bare W(110), C atom (in CO; bonded to O, and to 3 W of the surface) of the adsorbed product of the step Ni(CO)4 → Ni(CO)3* + CO*, coverage 0.88 per nm² by RPBE ΔSCF on r2SCAN+rVV10 geometries (remark: not checked against measurements; the product may have lower forms) -> C 1s CLS with the bare substrate's work function added, vs. gaseous Ni(CO)4 (C site bonded to O and Ni) -4.19 eV
α-cristobalite SiO2(101) surface with 4.9 single silanol groups per nm², C atom (in C4H12NOSi; bonded to 3 H and C; one of 3 alike) of the adsorbed product of the step O-SiH2(NHtBu)* + OH → O-SiH(NHtBu)(OH)* + H (earlier: SiH2(NHtBu)2 binds at O-H and loses NHtBu as tBuNH2), adsorbed at a surface density of 0.61 × 10¹⁴ per cm² by PBEsol ΔSCF on r2SCAN+rVV10 geometries (remark: not checked against measurements; the product may have lower forms) -> core-level C 1s binding-energy shift (relative to C bonded to 3 H and C in gaseous SiH2(NHtBu)2) 0.10 eV
bare TiSi2 (001) substrate (C54 phase), C atom (bonded to H, N and 2 C; one of 2 alike) of intact adsorbed SiH3(NiPr2), adsorbed at a surface density of 0.64 × 10¹⁴ per cm² by RPBE ΔSCF on r2SCAN+rVV10 geometries (remark: not checked against measurements; the thin slab distorts; the surface is metastable, as it has a lower form; a bond of the surface opens; the hole is probably overscreened in this small cell; a charge-transfer final state, so the main line may lie higher) -> core-level C 1s binding-energy shift (relative to C bonded to H, N and 2 C in gaseous SiH3(NiPr2), after adding the adsorbate-free surface's work function) -1.48 eV
surface-hydroxylated m-HfO2(-111) (2.3 OH_t and 2.3 OH_br per nm²), C atom (in C6H15O3Ti; bonded to H, O and 2 C; one of 2 alike) of the adsorbed product of the step O-Ti(OiPr)3* + H2O → O-Ti(OH)(OiPr)2* + iPrOH (earlier: Ti(OiPr)4 binds at O-H and loses OiPr as iPrOH), adsorbed at a surface density of 0.76 × 10¹⁴ per cm² by PBEsol ΔSCF on r2SCAN+rVV10 geometries (remark: not checked against measurements; the product may have lower forms) -> core-level C 1s binding-energy shift (relative to C bonded to H, O and 2 C in gaseous Ti(OiPr)4) -0.49 eV
bare Ta(110), C atom (in C2H6N; bonded to 3 H and N; one of 2 alike) of the adsorbed product of the step Ti(NMe2)4 → Ti(NMe2)3* + NMe2*, coverage 0.81 per nm² by r2SCAN ΔSCF on r2SCAN+rVV10 geometries (remark: not checked against measurements; the product may have lower forms) -> core-level C 1s binding-energy shift (relative to C bonded to 3 H and N in gaseous Ti(NMe2)4, a mean over 8 such atoms, after adding the adsorbate-free surface's work function) -0.45 eV, initial-state part of the C 1s shift (relative to C bonded to 3 H and N in gaseous Ti(NMe2)4, a mean over 8 such atoms, after adding the adsorbate-free surface's work function) 1.98 eV, final-state (screening) part of the C 1s shift (relative to C bonded to 3 H and N in gaseous Ti(NMe2)4, a mean over 8 such atoms, after adding the adsorbate-free surface's work function) -2.43 eV
Ru(0001) with one hcp-bound O atom per four top-layer Ru atoms (2×2 periodicity), C atom (in a molecule with no bond to the surface; bonded to 3 H and C) of intact adsorbed SiMe3(OEt), adsorbed at a surface density of 0.99 × 10¹⁴ per cm² by PBEsol ΔSCF on r2SCAN+rVV10 geometries (remark: not checked against measurements) -> core-level C 1s binding-energy shift (relative to C bonded to 3 H and C in gaseous SiMe3(OEt), after adding the adsorbate-free surface's work function) -0.95 eV
pristine NiAl (110) facet, C atom (bonded to 2 H, N and C) of intact adsorbed EtNH2, adsorbed at a surface density of 1.08 × 10¹⁴ per cm² by PBEsol ΔSCF on r2SCAN+rVV10 geometries (remark: not checked against measurements; the hole is probably overscreened in this small cell) -> core-level C 1s binding-energy shift (relative to C bonded to 2 H, N and C in gaseous EtNH2, after adding the adsorbate-free surface's work function) -0.49 eV
p(2×2)-O/Ir(111) (0.25 ML, fcc hollow), C atom (in C4CrO4; bonded to O and Cr; one of 3 alike) of reacted Cr(CO)6 (split into C4CrO4 (on Ir), CO2 (with O from the slab, with no bond to the surface) and CO (on Ir)), adsorbed at a surface density of 0.98 × 10¹⁴ per cm² by RPBE ΔSCF on r2SCAN+rVV10 geometries (remark: not checked against measurements; other products may be lower) -> C 1s CLS with the bare substrate's work function added, vs. gaseous Cr(CO)6 (C site bonded to O and Cr) -2.24 eV
SiO2 on the polar faces of 4H-SiC (model 4), C atom (bonded to 3 Si at 1.88 to 1.91 Å and 1 P at 1.89 Å; bonded to the added P; 1.3 Å into the 4H-SiC from the interface at the Si face (0001) of 4H-SiC) at a C dangling bond (backed by three C, a C on a Si site of the top layer) with P in place of the C (charge 0; 0.6 Å into the 4H-SiC from the interface at the Si face (0001) of 4H-SiC) in a stack by r2SCAN ΔSCF on HSE06 geometries (remark: atoms' shifts narrowly missed their lab check; one small model of the interface) -> defect-induced shift in the C 1s binding energy of the same atom -0.30 eV
bare (0001)-oriented cobalt surface, C atom (bonded to 2 H and 2 C; one of 2 alike) of intact adsorbed tricarbonyl(1,3-cyclohexadiene)ruthenium, adsorbed at a surface density of 1.19 × 10¹⁴ per cm² by RPBE ΔSCF on r2SCAN+rVV10 geometries (remark: not checked against measurements; the hole is probably overscreened in this small cell; a charge-transfer final state, so the main line may lie higher) -> core-level C 1s binding-energy shift (relative to C bonded to 2 H and 2 C in gaseous Ru(chd)(CO)3, after adding the adsorbate-free surface's work function) -0.91 eV
zb-ZnS(110) with one H2S per outermost Zn, 1/3 dissociated into SH + H, C atom (in C2H5Zn; bonded to 2 H, C and Zn) of the adsorbed product of the step S-H* + ZnEt2 → S-ZnEt* + C2H6, adsorbed at a surface density of 0.82 × 10¹⁴ per cm² by HSE06 ΔSCF on r2SCAN+rVV10 geometries (remark: not checked against measurements; the surface is metastable, as it has a lower form; the product may have lower forms) -> core-level C 1s binding-energy shift relative to C bonded to 2 H, C and Zn in gaseous ZnEt2 -2.03 eV
hydroxylated m-ZrO2(-111) at a bridging OH coverage of 4.5 nm⁻², C atom (in C12H10Co2O6; bonded to 3 C and Co) of reacted dicobalt hexacarbonyl tert-butylacetylene (rearranged), adsorbed at a surface density of 0.75 × 10¹⁴ per cm² by PBEsol ΔSCF on r2SCAN+rVV10 geometries (remark: not checked against measurements; other products may be lower) -> core-level C 1s binding-energy shift (relative to C bonded to 2 C and 2 Co in gaseous CCTBA) -0.60 eV
bare Cu(111), C atom (bonded to 3 H and C; one of 4 alike) of intact adsorbed (di-sec-butylamino)silane, coverage 1.14 per nm² by RPBE ΔSCF on r2SCAN+rVV10 geometries (remark: not checked against measurements; the hole is probably overscreened in this small cell) -> core-level C 1s binding-energy shift (relative to C bonded to 3 H and C in gaseous SiH3(NsBu2), a mean over 4 such atoms, after adding the adsorbate-free surface's work function) -0.49 eV
bare α-Al2O3(0001), C atom (bonded to H, 2 C and N; one of 2 alike) of intact adsorbed SiH3(NiPr2), coverage 0.73 per nm² by PBEsol ΔSCF on r2SCAN+rVV10 geometries (remark: not checked against measurements; at best metastable, as a reacted form is lower) -> core-level C 1s binding-energy shift (relative to C bonded to H, N and 2 C in gaseous SiH3(NiPr2)) -0.21 eV
m-phase HfO2(001) contacted on both sides by Ti3AlC(001), C atom (bonded to 6 Ti at 2.02 to 2.10 Å; 2.9 Å from the defect's centre; 2.0 Å into the electrode from the electrode's other outer plane) at interstitial H (4.1 Å into the electrode from the electrode's outer plane) in a stack by LAK ΔSCF on r2SCAN geometries (remark: atoms' shifts narrowly missed their lab check; one small model of the interface; the stack's own moments are left out) -> defect-induced shift in the C 1s binding energy of the same atom 0.02 eV
gaseous isobutane, C atom (bonded to 3 H and C; one of 3 alike), isolated-molecule calculation by all-electron r2SCAN ΔSCF on r2SCAN+rVV10 geometries -> C 1s core-level shift with respect to C bound to 4 H atoms in gaseous CH4 -0.46 eV